DFT results

We ran WC on Ru2NiAl3 [P4/mmm] and found that its computed VBM–CBM gap is 0.00 eV.